Relaxed structures from a DFT study of interstitial Pt in MgZnO2 (Pmc21)

They can include metastable forms and reference structures, such as a clean host or a free molecule. Learned potentials proposed many of the starting structures, and made any amorphous part.

A periodic cell (Mg16O32PtZn16, charge +3, atomic moments summing to 0.9 μB), relaxed in r2SCAN with forces of up to 0.18 eV/Å left:
65
Lattice="-6.5291 5.614 5.1527 -6.5291 5.614 -5.1527 -6.5291 -5.614 5.1527" pbc="T T T"
Mg -6.539 4.754 -2.653
Mg -9.777 4.589 -2.539
O -9.869 6.486 -1.994
O -8.044 3.683 -1.881
O -5.043 3.663 -1.87
Mg -6.54 2.74 -0.773
Mg -9.888 6.619 -0.031
Zn -11.454 9.396 -0.029
Mg -3.351 0.937 0.06
Mg -9.781 0.959 0.062
Zn -11.483 3.696 0.103
Zn -8.393 4.078 0.111
Mg -13.095 6.534 0.055
Zn -4.675 3.985 0.167
Pt -6.789 0.548 0.529
O -5.013 2.026 0.51
O -8.126 2.127 0.535
O -6.529 4.601 0.531
O -11.437 1.823 0.634
O -11.518 7.501 0.588
O -13.056 10.327 0.576
O -13.08 4.717 0.681
O -9.974 4.814 0.707
Zn -4.897 1.859 2.523
Zn -14.836 7.418 2.535
Zn -11.33 7.431 2.517
Mg -9.841 -1.031 2.615
Zn -14.72 1.836 2.604
Zn -11.477 1.835 2.604
Zn -8.301 1.913 2.604
Mg -6.544 4.628 2.561
Mg -6.521 -1.272 2.694
O -6.633 0.727 2.653
Mg -16.298 4.63 2.689
Mg -13.08 4.628 2.696
Mg -9.847 4.66 2.661
O -4.917 3.7 3.14
O -8.237 -1.956 3.246
O -13.095 0.918 3.232
O -9.817 0.859 3.179
O -14.698 3.694 3.242
O -11.438 3.706 3.203
O -8.184 3.744 3.163
O -4.827 -1.959 3.28
O -16.333 6.488 3.266
O -9.85 6.507 3.259
O -13.175 6.503 3.514
Mg -6.555 -4.649 5.134
Mg -9.744 0.945 5.147
Zn -11.248 3.554 5.138
Zn -8.121 -1.949 5.229
Mg -13.068 0.954 5.193
Zn -14.771 3.615 5.192
Zn -8.143 3.788 5.151
O -8.139 1.885 5.742
O -8.214 -3.807 5.782
O -11.381 1.726 5.796
O -14.756 1.759 5.785
O -16.336 4.663 5.797
O -9.787 4.664 5.804
O -9.628 -0.854 5.879
O -12.947 4.227 5.864
Zn -14.738 1.784 7.769
Zn -11.425 1.789 7.778
O -13.084 0.876 8.316

A periodic cell (Mg16O32PtZn16, charge +2), relaxed in r2SCAN with forces of up to 0.34 eV/Å left:
65
Lattice="-6.5291 5.614 5.1527 -6.5291 5.614 -5.1527 -6.5291 -5.614 5.1527" pbc="T T T"
Mg -6.56 4.613 -2.507
Mg -9.778 4.693 -2.464
O -9.77 6.687 -2.389
O -4.876 3.684 -2.111
O -8.169 3.686 -1.933
Mg -9.691 7.982 -0.889
Zn -4.546 3.596 -0.239
Mg -6.469 0.96 -0.1
Mg -9.797 0.922 0.002
Zn -8.252 3.494 -0.002
Zn -11.538 3.592 0.028
Mg -12.874 6.482 0.074
Zn -11.555 9.493 0.099
Mg -3.249 0.909 0.284
O -4.946 1.943 0.539
O -11.006 7.25 0.524
O -11.443 1.723 0.62
O -8.112 1.683 0.631
O -13.068 4.629 0.664
O -7.272 5.046 0.748
Pt -9.134 6.022 0.655
O -13.135 10.289 0.685
O -9.92 4.197 0.883
Zn -14.46 1.821 2.399
Mg -9.767 -0.972 2.5
Zn -5.075 1.826 2.46
Mg -6.488 -0.975 2.638
Zn -11.367 1.827 2.589
Zn -8.139 1.803 2.629
Mg -13.092 4.569 2.616
Mg -6.619 4.644 2.615
Zn -11.303 7.347 2.562
Zn -14.662 7.44 2.554
Mg -9.833 4.555 2.854
O -8.162 -1.877 3.127
O -13.003 6.478 3.098
O -4.873 -1.881 3.226
O -9.77 0.849 3.184
O -13.005 0.865 3.206
O -16.286 6.516 3.198
O -6.507 0.872 3.272
O -14.812 3.65 3.252
O -11.513 3.652 3.296
O -8.144 3.651 3.276
O -4.858 3.666 3.266
O -9.798 6.475 3.448
Mg -6.531 -4.715 5.126
Zn -8.126 -1.835 5.101
Mg -9.712 0.946 5.144
Mg -13.028 1.087 5.138
Zn -8.188 3.643 5.239
Zn -14.514 4.061 5.235
Zn -11.364 3.683 5.261
O -8.097 -3.711 5.645
O -14.609 2.161 5.666
O -16.34 4.618 5.678
O -9.797 -0.926 5.755
O -11.355 1.792 5.788
O -8.028 1.765 5.75
O -12.9 4.789 5.832
O -9.761 4.611 5.857
Mg -9.824 -0.918 7.702
Zn -11.391 1.863 7.764
Zn -14.718 1.813 7.88
O -13.022 0.892 8.335

A periodic cell (Mg16O32PtZn16, charge +2), relaxed in r2SCAN with forces of up to 0.12 eV/Å left:
65
Lattice="-6.5291 5.614 5.1527 -6.5291 5.614 -5.1527 -6.5291 -5.614 5.1527" pbc="T T T"
Mg -6.592 4.538 -2.491
O -8.291 3.73 -1.98
O -4.959 3.71 -1.89
O -9.872 6.607 -1.894
Mg -6.561 1.006 -0.035
Mg -3.352 1.005 -0.026
Zn -8.268 3.742 -0.014
Zn -11.478 3.795 -0.046
Zn -4.958 3.773 0.082
Mg -13.127 6.602 0.088
Mg -9.841 6.599 0.072
Zn -11.479 9.385 0.07
O -11.466 1.811 0.188
Mg -13.302 0.87 0.321
Mg -9.651 0.864 0.386
O -13.091 4.704 0.604
O -9.865 4.704 0.598
O -6.628 4.722 0.556
O -11.482 7.512 0.575
O -8.102 1.933 0.695
O -4.956 1.897 0.658
O -13.142 10.197 0.719
Mg -16.152 4.548 2.476
Mg -6.786 4.568 2.487
Mg -6.63 -0.821 2.573
Mg -3.294 -0.84 2.576
Zn -4.958 1.843 2.597
Zn -14.778 1.86 2.631
Mg -13.092 4.682 2.562
Mg -9.859 4.686 2.558
Zn -14.76 7.466 2.627
Zn -11.479 7.5 2.56
Mg -9.851 -1.076 2.682
Zn -11.496 1.873 2.732
Zn -8.181 1.885 2.65
O -13.106 0.865 3.043
O -9.863 0.879 3.025
O -4.968 -1.685 3.12
O -11.474 3.743 3.075
O -4.939 4.051 3.055
O -8.148 -1.877 3.177
O -14.617 3.676 3.213
O -8.326 3.705 3.23
O -13.083 6.545 3.156
O -9.872 6.547 3.164
O -6.569 1.003 3.274
O -15.955 6.192 3.56
Mg -13.151 0.933 5.048
Mg -9.828 0.943 5.045
Zn -11.49 3.91 5.034
Zn -8.156 -1.869 5.14
Zn -14.722 3.738 5.184
Zn -8.26 3.738 5.206
O -11.493 1.906 5.491
O -9.805 -0.888 5.697
O -8.32 -3.69 5.826
O -14.69 1.842 5.783
O -8.287 1.84 5.796
O -13.105 4.749 5.757
O -9.876 4.748 5.761
O -16.354 4.568 5.896
Zn -11.532 2.361 7.295
Zn -14.751 1.868 7.758
O -13.472 0.639 8.65
Pt -11.45 0.508 8.822

A periodic cell (Mg16O32PtZn16, charge +1, atomic moments summing to 0.9 μB), relaxed in r2SCAN with forces of up to 0.38 eV/Å left:
65
Lattice="-6.5291 5.614 5.1527 -6.5291 5.614 -5.1527 -6.5291 -5.614 5.1527" pbc="T T T"
Mg -6.526 4.636 -2.539
O -4.908 3.738 -1.985
O -8.207 3.777 -1.994
O -9.765 6.531 -1.959
Pt -11.502 2.983 -0.891
Mg -9.747 0.867 -0.032
Mg -6.534 1.095 0.023
Mg -3.283 1.089 0.034
Zn -4.904 3.744 -0.02
Zn -8.285 3.765 -0.007
Mg -9.739 6.632 0.011
Zn -11.437 9.352 0.003
O -6.557 4.654 0.54
O -11.453 1.708 0.624
O -8.213 1.885 0.586
O -11.436 7.44 0.563
O -4.909 1.9 0.68
O -13.056 10.271 0.65
O -13.242 4.876 0.91
O -9.606 4.899 0.921
Zn -11.417 4.443 1.012
Mg -6.646 -0.885 2.389
Mg -3.17 -0.859 2.414
Mg -6.559 4.502 2.494
O -4.9 -1.683 2.616
Mg -9.818 -0.982 2.614
Zn -8.208 1.84 2.557
Zn -14.66 1.854 2.555
Zn -14.736 7.501 2.588
Zn -11.437 7.491 2.555
Zn -4.913 1.821 2.656
Zn -11.423 1.862 2.654
Mg -13.206 4.758 2.927
Mg -9.654 4.755 2.933
O -11.431 3.816 3.064
O -16.295 6.382 3.125
O -8.14 -1.845 3.156
O -13.049 0.91 3.156
O -9.811 0.898 3.166
O -6.575 0.887 3.189
O -14.753 3.67 3.221
O -8.117 3.654 3.23
O -4.907 3.72 3.173
O -13.079 6.667 3.242
O -9.798 6.663 3.252
Mg -6.599 -4.757 5.101
Zn -8.068 -1.855 5.146
Mg -13.101 0.91 5.11
Mg -9.771 0.906 5.115
Mg -6.599 1.006 5.162
Zn -14.764 3.718 5.177
Zn -11.435 3.75 5.247
Zn -8.109 3.708 5.187
O -13.105 4.766 5.544
O -11.435 1.817 5.627
O -9.764 4.76 5.562
O -8.128 -3.735 5.736
O -9.786 -0.96 5.704
O -14.643 1.885 5.763
O -8.225 1.872 5.769
O -16.347 4.662 5.803
Zn -11.452 1.393 7.5
Mg -9.79 -1.091 7.658
Zn -14.674 1.877 7.734
O -13.132 0.741 8.261

A periodic cell (Mg16O32PtZn16, charge +1, atomic moments summing to 1 μB), relaxed in r2SCAN with forces of up to 0.33 eV/Å left:
65
Lattice="-6.5291 5.614 5.1527 -6.5291 5.614 -5.1527 -6.5291 -5.614 5.1527" pbc="T T T"
Mg -9.829 4.631 -2.545
Mg -6.54 4.649 -2.53
O -9.868 6.508 -1.98
O -8.179 3.799 -1.909
O -4.878 3.792 -1.932
Mg -6.53 1.175 -0.203
Mg -9.798 0.92 0.046
Zn -4.924 3.78 0.042
Mg -9.902 6.463 -0.017
Zn -11.564 9.351 -0.02
Mg -3.326 0.948 0.082
Zn -8.171 3.763 0.067
Zn -11.295 3.594 0.309
Mg -13.112 6.732 0.471
O -8.16 1.858 0.612
O -4.94 1.904 0.632
O -13.054 4.694 0.604
O -6.54 4.707 0.637
O -11.458 1.733 0.664
O -9.775 4.686 0.713
O -11.364 7.528 0.662
O -13.127 10.298 0.657
Pt -7.052 -1.34 1.459
Mg -9.795 -0.945 2.57
Zn -14.723 1.754 2.59
Zn -11.427 1.773 2.632
Zn -8.1 1.838 2.627
Zn -4.986 1.868 2.629
Mg -6.551 4.665 2.592
Zn -14.856 7.569 2.641
Zn -11.333 7.553 2.617
Mg -9.762 4.678 2.652
Mg -13.074 4.654 2.791
O -13.093 6.66 2.925
O -14.802 3.699 3.034
O -11.376 3.681 3.076
O -8.057 -1.827 3.176
O -13.083 0.905 3.229
O -9.757 0.897 3.19
O -8.156 3.748 3.191
O -4.928 3.768 3.167
O -16.39 6.539 3.238
O -9.794 6.547 3.27
O -4.804 -1.898 3.447
O -6.531 1.102 3.574
Mg -6.363 -0.798 3.74
Zn -15.186 3.475 4.913
O -12.897 4.851 4.919
Mg -9.817 0.958 5.146
Zn -11.298 3.647 5.07
Mg -6.559 -4.7 5.157
Mg -13.1 0.95 5.188
Zn -8.194 3.756 5.157
Zn -8.223 -1.915 5.458
O -14.812 1.734 5.714
O -8.184 -3.795 5.754
O -9.811 -0.894 5.754
O -11.451 1.842 5.77
O -8.309 1.934 5.833
O -16.464 4.661 5.751
O -9.829 4.686 5.792
Mg -9.884 -0.898 7.714
Zn -14.718 1.806 7.71
Zn -11.483 1.937 7.776
O -13.091 0.927 8.34

A periodic cell (Mg16O32PtZn16), relaxed in r2SCAN with forces of up to 0.13 eV/Å left:
65
Lattice="-6.5291 5.614 5.1527 -6.5291 5.614 -5.1527 -6.5291 -5.614 5.1527" pbc="T T T"
O -6.171 4.935 -4.378
Mg -6.518 4.714 -2.436
O -9.774 6.566 -2.04
O -8.195 3.792 -1.879
O -4.884 3.752 -1.936
Zn -11.402 3.698 -0.093
Mg -12.917 6.408 -0.057
Mg -9.689 6.577 -0.099
Mg -9.793 0.935 0.042
Mg -6.543 0.944 0.039
Mg -13.023 1.035 -0.007
Mg -3.355 1.117 0
Zn -4.936 3.777 0.032
Zn -11.288 9.317 -0.042
Zn -8.163 3.737 0.082
O -9.829 4.731 0.444
O -11.387 1.892 0.602
O -8.168 1.85 0.61
O -4.979 1.93 0.614
O -13 4.583 0.604
O -6.538 4.736 0.623
O -11.291 7.38 0.588
Pt -13.673 8.764 0.671
Mg -9.975 4.779 2.344
Mg -6.553 -0.986 2.542
Zn -14.661 1.885 2.538
Mg -9.803 -0.961 2.585
Mg -3.267 -0.942 2.568
Zn -11.422 1.876 2.576
Zn -8.155 1.852 2.599
Zn -4.904 1.876 2.577
Mg -13.088 4.67 2.564
Mg -6.55 4.657 2.591
Zn -11.47 7.517 2.56
Zn -14.688 7.48 2.704
O -8.33 3.834 2.861
O -4.91 -1.874 3.097
O -6.52 0.882 3.14
O -14.705 3.756 3.145
O -4.896 3.765 3.144
O -8.171 -1.867 3.179
O -9.796 0.92 3.187
O -13.056 0.985 3.247
O -11.438 3.771 3.155
O -16.338 6.524 3.23
O -13.03 6.511 3.236
O -9.813 6.54 3.193
Zn -8.86 4.131 4.642
Mg -9.805 0.883 5.146
Zn -14.709 3.725 5.124
Zn -11.574 3.722 5.133
Zn -8.158 -1.851 5.16
Mg -13.036 0.982 5.201
O -8.17 -3.757 5.712
O -11.385 1.869 5.743
O -9.812 -0.967 5.762
O -14.66 1.87 5.762
O -16.269 4.683 5.779
O -13.132 4.688 5.751
O -10.105 4.892 5.778
O -8.105 1.367 5.859
Mg -9.794 -0.938 7.717
Zn -11.412 1.848 7.735
Zn -14.708 1.869 7.744
O -13.065 0.917 8.335

A periodic cell (Mg40O80PtZn40, charge +4), relaxed in r2SCAN with forces of up to 0.15 eV/Å left:
161
Lattice="13.0582 0 0 6.5291 5.614 -10.3053 6.5291 11.228 5.1527" pbc="T T T"
Pt 8.271 5.671 -8.449
Zn 11.474 7.509 -7.783
Zn 17.915 7.513 -7.776
Mg 13.06 10.27 -7.768
Mg 16.317 10.28 -7.81
Mg 13.045 4.663 -7.733
Mg 16.236 4.658 -7.726
Zn 14.692 7.492 -7.733
Mg 19.551 10.338 -7.703
Mg 9.827 10.355 -7.707
Mg 6.282 4.481 -7.54
O 8.179 3.942 -7.216
O 6.721 6.442 -7.178
O 9.736 6.487 -7.211
O 11.413 9.354 -7.157
O 14.698 9.371 -7.185
O 17.953 9.351 -7.171
O 16.301 12.14 -7.174
O 13.061 12.15 -7.178
O 13.043 6.53 -7.127
O 16.355 6.523 -7.132
O 19.534 12.209 -7.135
O 22.873 12.209 -7.098
O 21.22 9.588 -7.03
Zn 8.284 7.757 -6.843
Mg 9.968 4.598 -6.71
Zn 14.691 14.855 -5.343
Zn 14.704 3.748 -5.168
Mg 13.09 6.582 -5.153
Zn 11.459 9.381 -5.17
Zn 14.695 9.379 -5.192
Zn 17.91 9.375 -5.169
Mg 13.053 12.183 -5.207
Mg 16.312 12.175 -5.206
Mg 19.536 12.251 -5.16
Zn 24.273 14.879 -5.226
Zn 4.76 3.689 -5.072
Mg 6.478 6.54 -5.085
Mg 16.3 6.574 -5.148
Mg 22.849 12.208 -5.131
Zn 17.934 14.985 -5.133
Zn 21.162 14.974 -5.144
Zn 11.707 3.59 -4.987
Zn 8.057 3.681 -4.952
Zn 8.138 9.611 -4.967
O 9.814 4.64 -4.691
O 8.131 7.543 -4.725
O 6.462 4.668 -4.589
O 11.491 7.512 -4.551
O 14.696 7.508 -4.569
O 17.942 7.483 -4.609
O 13.071 10.338 -4.573
O 16.307 10.333 -4.563
O 14.681 13.098 -4.595
O 17.89 13.143 -4.552
O 21.201 13.1 -4.561
O 16.143 16.063 -4.58
O 13.127 4.739 -4.452
O 16.28 4.718 -4.494
Mg 9.823 6.613 -4.49
O 9.853 10.345 -4.513
O 19.498 10.381 -4.539
O 11.45 13.114 -4.545
O 19.531 15.939 -4.541
O 22.833 15.936 -4.536
O 13.276 16.04 -4.366
Zn 8.141 1.803 -2.567
Zn 11.416 1.803 -2.559
Zn 4.924 1.853 -2.622
Zn 14.675 1.857 -2.624
Mg 9.819 4.529 -2.603
Mg 6.475 4.626 -2.576
Zn 14.697 7.505 -2.578
Zn 17.879 7.488 -2.6
Mg 13.08 10.309 -2.605
Mg 16.294 10.287 -2.595
Mg 19.53 10.289 -2.57
Zn 11.376 13.022 -2.552
Zn 14.714 13.082 -2.642
Zn 17.957 13.077 -2.574
Zn 21.189 13.098 -2.567
Mg 13.11 4.648 -2.487
Mg 16.283 4.639 -2.525
Zn 8.05 7.52 -2.549
Zn 11.587 7.549 -2.547
Mg 9.811 10.275 -2.543
O 9.784 6.509 -2.306
O 8.14 3.727 -2.08
O 6.486 6.512 -2.059
O 8.138 9.37 -2.079
O 4.865 3.719 -1.996
O 11.458 3.705 -2.012
O 16.298 6.515 -1.961
O 11.456 9.396 -1.993
O 14.676 9.38 -1.985
O 17.914 9.356 -2.022
O 9.75 12.132 -1.967
O 19.572 12.138 -1.977
O 13.084 12.206 -1.991
O 16.299 12.179 -1.976
O 21.174 14.982 -1.984
O 14.695 3.671 -1.863
O 13.092 6.515 -1.917
O 11.229 14.886 -1.912
O 18.088 14.898 -1.834
Mg 3.372 1.037 -0.205
Mg 9.803 6.555 -0.18
Mg 13.005 0.987 -0.11
Mg 6.5 6.554 -0.061
Zn 8.147 9.336 -0.059
Mg 6.547 0.961 -0.009
Mg 9.775 0.957 -0.009
Zn 8.15 3.734 -0.049
Zn 11.432 3.742 -0.009
Zn 4.9 3.76 -0.007
Mg 16.305 6.567 0.006
Zn 14.675 9.335 0.002
Zn 17.915 9.332 -0.045
Zn 11.44 9.355 -0.007
Mg 13.051 12.137 -0.016
Mg 16.321 12.14 -0.009
Mg 19.597 12.131 -0.023
Mg 9.769 12.168 0
Zn 14.705 3.747 0.11
Mg 13.067 6.563 0.05
O 8.173 7.433 0.438
O 9.793 4.705 0.492
O 11.39 7.455 0.525
O 9.773 10.277 0.524
O 19.574 10.259 0.529
O 1.676 1.674 0.598
O 11.428 1.845 0.572
O 4.917 1.872 0.563
O 8.165 1.87 0.581
O 3.268 4.683 0.633
O 6.536 4.693 0.554
O 13.06 4.66 0.63
O 14.69 7.466 0.621
O 17.951 7.461 0.561
O 13.05 10.29 0.622
O 16.311 10.286 0.598
O 11.428 13.046 0.561
O 17.958 12.993 0.62
O 14.687 13.055 0.567
O 21.194 13.095 0.563
Zn 8.162 7.426 2.437
Zn 4.907 7.492 2.531
Zn 11.372 7.51 2.526
Mg 19.571 10.241 2.479
Mg 9.768 10.253 2.479
Zn 14.682 7.499 2.601
Mg 13.027 10.249 2.591
Mg 16.296 10.259 2.557
O 9.796 12.126 3.042
O 8.138 9.328 3.05
O 19.594 12.089 3.13
O 11.358 9.385 3.202
O 14.672 9.381 3.192
O 17.962 9.388 3.177
O 13.044 12.124 3.181
O 16.308 12.125 3.182

A periodic cell (Mg40O80PtZn40, charge +2), relaxed in r2SCAN with forces of up to 0.15 eV/Å left:
161
Lattice="13.0582 0 0 6.5291 5.614 -10.3053 6.5291 11.228 5.1527" pbc="T T T"
Mg 9.824 4.677 -7.758
Mg 13.034 4.664 -7.782
Zn 8.171 7.492 -7.723
Zn 11.437 7.522 -7.743
Zn 14.688 7.496 -7.746
Zn 17.954 7.498 -7.727
Mg 13.075 10.333 -7.699
Mg 16.334 10.272 -7.728
Mg 19.595 10.281 -7.711
Mg 6.618 4.7 -7.64
Mg 16.244 4.711 -7.63
Mg 9.832 10.281 -7.558
O 9.809 6.547 -7.161
O 13.046 6.528 -7.188
O 14.693 9.369 -7.181
O 17.968 9.374 -7.16
O 21.24 9.372 -7.168
O 6.541 6.561 -7.131
O 16.323 6.567 -7.115
O 11.474 9.378 -7.081
O 16.38 12.146 -7.139
O 19.62 12.156 -7.146
O 22.831 12.152 -6.862
O 13.355 12.043 -6.743
Zn 11.918 13.241 -6.489
Zn 4.919 3.729 -5.225
Zn 11.419 3.742 -5.17
Zn 14.639 3.728 -5.179
Mg 13.03 6.549 -5.222
Mg 6.533 6.583 -5.152
Mg 9.801 6.552 -5.185
Zn 8.163 9.344 -5.154
Zn 14.694 9.332 -5.214
Zn 17.953 9.371 -5.161
Mg 16.379 12.199 -5.178
Mg 19.617 12.207 -5.178
Zn 14.74 14.967 -5.156
Zn 17.95 14.989 -5.178
Zn 21.182 14.986 -5.175
Zn 8.208 3.742 -5.11
Mg 16.329 6.581 -5.129
Zn 11.452 9.326 -5.093
Mg 9.764 12.149 -4.923
Mg 13.314 12.014 -4.752
O 16.332 4.644 -4.699
O 14.655 7.452 -4.669
O 6.519 4.673 -4.625
O 13.05 4.695 -4.569
O 11.42 7.436 -4.567
O 8.182 7.466 -4.608
O 17.967 7.492 -4.608
O 16.298 10.327 -4.607
O 19.611 10.331 -4.61
O 11.535 13.041 -4.557
O 17.996 13.113 -4.588
O 16.334 15.976 -4.577
O 19.57 15.972 -4.597
O 9.814 4.7 -4.528
O 9.803 10.263 -4.501
O 21.218 13.128 -4.525
Zn 24.47 15.021 -4.477
O 13.102 15.897 -4.489
O 22.811 15.921 -4.492
O 13.086 10.16 -4.392
O 14.828 13.145 -4.447
Mg 16.31 4.587 -2.734
Zn 14.585 7.495 -2.724
Zn 8.189 1.83 -2.564
Zn 11.424 1.838 -2.568
Zn 14.652 1.806 -2.59
Zn 4.886 1.887 -2.599
Mg 6.531 4.614 -2.639
Mg 9.801 4.638 -2.559
Mg 13.033 4.654 -2.616
Zn 11.395 7.45 -2.592
Zn 8.189 7.456 -2.63
Zn 17.978 7.491 -2.609
Mg 16.31 10.28 -2.642
Mg 19.608 10.286 -2.642
Zn 17.975 13.096 -2.605
Zn 21.182 13.113 -2.551
Mg 9.788 10.209 -2.534
Zn 14.799 13.142 -2.475
Mg 13.063 10.17 -2.445
Zn 11.455 13.017 -2.406
O 16.25 6.479 -2.306
O 11.433 14.974 -2.155
O 6.559 6.485 -2.102
O 17.959 9.406 -2.146
O 8.158 3.72 -2.004
O 11.439 3.716 -1.972
O 14.688 3.734 -2.004
O 4.863 3.779 -1.982
O 9.783 6.506 -1.953
O 13.04 6.508 -1.991
O 8.14 9.332 -2.012
O 14.738 9.311 -1.986
O 9.787 12.123 -2.008
O 13.119 12.113 -2.008
O 16.374 12.123 -1.955
O 19.592 12.138 -1.986
O 17.957 14.975 -2.004
O 21.172 14.981 -1.998
O 11.403 9.317 -1.939
O 14.745 15.009 -1.942
Mg 16.121 6.689 -0.427
Zn 17.95 9.517 -0.167
Zn 14.41 3.624 -0.102
Mg 6.564 6.572 -0.139
O 17.934 7.557 -0.068
Mg 9.787 0.943 -0.006
Mg 13.049 0.895 -0.008
Mg 3.289 1.001 -0.027
Mg 6.499 1.017 -0.014
Zn 8.164 3.749 -0.001
Zn 11.379 3.723 0.013
Zn 4.937 3.898 0.012
Mg 9.764 6.568 0.015
Mg 12.979 6.578 -0.03
Zn 8.144 9.337 -0.036
Zn 11.395 9.347 0.044
Zn 14.681 9.381 -0.009
Mg 9.773 12.165 -0.001
Mg 13.089 12.177 0.008
Mg 16.345 12.198 0.004
Mg 19.584 12.204 -0.027
O 14.603 7.488 0.511
O 19.589 10.334 0.526
O 11.429 13.086 0.521
O 11.438 1.832 0.575
O 1.625 1.863 0.561
O 8.165 1.863 0.559
O 4.869 2.003 0.56
O 9.795 4.696 0.6
O 13.033 4.713 0.609
O 6.586 4.767 0.622
O 8.124 7.474 0.608
O 11.384 7.472 0.599
O 9.755 10.306 0.601
O 13.043 10.316 0.586
O 16.309 10.328 0.554
O 14.707 13.083 0.59
O 17.968 13.097 0.601
O 21.215 13.088 0.585
O 3.611 5.278 0.87
Pt 17.283 7.1 1.745
Zn 14.672 7.494 2.521
Mg 6.495 10.189 2.462
Mg 16.297 10.198 2.506
Zn 8.218 7.452 2.583
Zn 11.457 7.495 2.577
Mg 9.753 10.263 2.575
Mg 13.035 10.288 2.571
O 17.889 9.007 2.659
O 11.402 9.383 3.14
O 14.668 9.359 3.145
O 9.785 12.154 3.15
O 8.106 9.342 3.169
O 19.562 12.041 3.173
O 16.346 12.053 3.172
O 13.038 12.168 3.155

A periodic cell (Mg40O80PtZn40), relaxed in r2SCAN:
161
Lattice="13.0582 0 0 6.5291 5.614 -10.3053 6.5291 11.228 5.1527" pbc="T T T"
Zn 17.954 7.123 -8.037
O 17.952 9.395 -7.862
Mg 6.549 4.538 -7.824
Mg 16.303 4.539 -7.822
Zn 8.141 7.478 -7.772
Zn 14.708 7.483 -7.768
Mg 16.261 10.297 -7.84
Mg 19.645 10.295 -7.84
Mg 9.787 4.666 -7.744
Mg 13.065 4.666 -7.744
Zn 11.424 7.475 -7.735
Mg 9.794 10.244 -7.723
Mg 13.054 10.244 -7.723
O 6.574 6.389 -7.259
O 16.275 6.391 -7.258
O 9.78 6.537 -7.15
O 13.07 6.538 -7.151
O 11.424 9.353 -7.152
O 14.696 9.359 -7.146
O 21.211 9.355 -7.148
O 13.06 12.129 -7.146
O 16.323 12.121 -7.098
O 19.59 12.12 -7.098
O 22.852 12.129 -7.147
Pt 17.955 8.546 -6.061
Mg 6.543 6.54 -5.256
Mg 16.311 6.541 -5.255
Zn 4.901 3.749 -5.206
Zn 8.168 3.753 -5.175
Zn 11.429 3.782 -5.156
Zn 14.691 3.753 -5.174
Mg 9.784 6.577 -5.173
Mg 13.069 6.577 -5.174
Zn 8.055 9.359 -5.153
Zn 11.423 9.352 -5.166
Zn 14.795 9.359 -5.151
Mg 13.065 12.156 -5.169
Mg 22.846 12.155 -5.169
Zn 24.482 14.939 -5.24
Zn 14.703 14.976 -5.202
Zn 21.208 14.974 -5.2
Mg 16.293 12.231 -5.133
Mg 19.619 12.23 -5.132
Zn 17.955 14.961 -5.14
O 6.531 4.688 -4.595
O 9.788 4.707 -4.554
O 13.069 4.707 -4.554
O 16.327 4.688 -4.596
O 8.14 7.468 -4.594
O 11.426 7.466 -4.604
O 14.713 7.468 -4.593
O 9.773 10.28 -4.588
O 13.076 10.279 -4.588
O 11.426 13.066 -4.614
O 14.66 13.123 -4.578
O 21.252 13.122 -4.577
O 13.05 15.891 -4.64
O 16.321 15.923 -4.57
O 19.589 15.922 -4.57
O 22.86 15.892 -4.639
O 17.956 13.077 -4.53
O 17.957 7.279 -4.438
Zn 17.952 9.925 -4.184
O 16.127 10.509 -4.229
O 19.78 10.506 -4.23
Zn 4.903 1.888 -2.605
Zn 8.115 1.879 -2.598
Zn 14.742 1.879 -2.599
Mg 6.521 4.675 -2.627
Mg 9.8 4.651 -2.568
Mg 13.053 4.651 -2.569
Mg 16.332 4.675 -2.628
Zn 8.15 7.469 -2.614
Zn 11.427 7.478 -2.625
Zn 14.701 7.47 -2.612
Mg 9.801 10.239 -2.622
Mg 13.05 10.241 -2.623
Zn 11.426 13.042 -2.623
Zn 14.7 13.08 -2.587
Zn 21.211 13.078 -2.585
Zn 11.431 1.901 -2.518
Zn 17.954 7.44 -2.492
Zn 17.956 13.122 -2.531
Mg 16.177 10.358 -2.261
Mg 19.731 10.355 -2.261
O 17.953 9.432 -2.086
O 11.426 14.924 -2.052
O 4.897 3.768 -2.011
O 8.138 3.755 -2.039
O 14.714 3.755 -2.04
O 9.796 6.541 -2.025
O 13.056 6.54 -2.025
O 11.426 9.355 -2.009
O 9.789 12.109 -2.006
O 13.065 12.11 -2.007
O 14.709 14.954 -2.012
O 17.955 15.018 -1.997
O 21.201 14.953 -2.012
O 11.426 3.765 -1.945
O 6.543 6.525 -1.942
O 16.308 6.525 -1.943
O 8.242 9.309 -1.913
O 14.609 9.311 -1.913
O 16.325 12.241 -1.853
O 19.586 12.24 -1.854
Mg 9.748 0.91 -0.12
Mg 13.107 0.908 -0.12
Zn 8.127 3.734 -0.058
Zn 14.719 3.734 -0.059
Mg 9.795 6.592 -0.066
Mg 13.058 6.591 -0.066
Mg 3.279 0.957 -0.009
Mg 6.518 0.957 -0.006
Zn 4.895 3.743 -0.016
Mg 6.549 6.542 0.019
Mg 16.305 6.542 0.019
Zn 17.953 9.341 0.009
Zn 11.428 9.36 -0.026
Mg 9.809 12.181 -0.032
Mg 13.049 12.182 -0.033
Zn 11.423 3.753 0.109
Zn 8.235 9.326 0.063
Zn 14.617 9.327 0.062
Mg 16.325 12.258 0.103
Mg 19.59 12.257 0.101
O 11.428 1.759 0.362
O 1.631 1.852 0.535
O 8.166 1.853 0.537
O 9.718 4.736 0.489
O 13.131 4.735 0.489
O 17.955 7.47 0.548
O 16.313 10.311 0.5
O 19.596 10.309 0.498
O 4.898 1.863 0.58
O 3.272 4.677 0.612
O 6.518 4.678 0.613
O 8.172 7.455 0.608
O 11.427 7.473 0.576
O 14.682 7.456 0.605
O 9.825 10.326 0.62
O 13.029 10.328 0.621
O 11.429 13.096 0.557
O 14.649 13.104 0.579
O 17.958 13.147 0.642
O 21.266 13.103 0.578
Mg 6.54 10.246 2.499
Mg 16.312 10.247 2.5
Zn 4.899 7.445 2.559
Zn 11.428 7.445 2.567
Zn 8.177 7.46 2.587
Zn 14.679 7.459 2.584
Mg 9.821 10.273 2.583
Mg 13.032 10.272 2.584
O 8.171 9.361 3.11
O 14.682 9.36 3.111
O 17.955 9.352 3.067
O 16.293 12.119 3.066
O 19.622 12.117 3.066
O 11.426 9.328 3.177
O 9.821 12.141 3.177
O 13.038 12.14 3.18
